compound, case, theory, remark, result
free-standing (101) slab of tetragonal (P42/nmc) Hf0.5Zr0.5O2 with 6 cation layers, "indexed on a 3.6 × 3.6 × 5.2 Å cell, Hf and Zr in alternate planes, bare, doped with 1 Y for Hf and 1 interstitial H per 45 Å² cell, dopants in the middle layers", r2SCAN on r2SCAN+rVV10 geometries, not checked against measurements; the doped film is only metastable, "Y substitution energy, bixbyite Y2O3 and H2O in, monoclinic HfO2 out 0.276 eV per Y; absolute value of the change in the vacuum potential jump on dopant incorporation 0.16 eV"
"free-standing ZrO2 slab (parent phase: polar orthorhombic Pca21, orientation: (111), cation layers: 6)", "polar axis c, 1 OH⁻ on the positive face and 1 H⁺ on the negative face, with 2 Y for Zr and 1 O vacancy per 46 Å² cell, dopants in the outermost cation layer at the negative face", one-shot HSE06 on r2SCAN+rVV10 orbitals and geometries, not checked against measurements; includes a lasting rearrangement of the host, energy of solution of cubic bixbyite Y2O3 with formation of monoclinic ZrO2 -0.421 eV per Y
6-cation-layer rutile (P42/mnm) TiO2(110) slab in vacuum, "bare 2×1 supercell of 38 Å² with 1 Y substituting for Ti and 1 interstitial H, dopants in the surface cation layer", r2SCAN+rVV10, not checked against measurements, solution energy (taking up bixbyite Y2O3 and H2O and giving off rutile TiO2) 0.082 eV per Y; doping-induced shift of the dopant-side vacuum level relative to the far-side vacuum level -1.24 eV
7-cation-layer free-standing (0001) slab of hexagonal wurtzite AlN (P63mc), "2×2 cell (33 Å²), OH⁻ on the +P face and H⁺ on the −P face, 3 each, 1 Y-for-Al substitution(s) in the outermost cation layer at the +P surface", PBEsol on r2SCAN+rVV10 geometries, not checked against measurements; includes a lasting rearrangement of the host, solution energy (taking up rock-salt YN and giving off wurtzite AlN) -0.870 eV per Y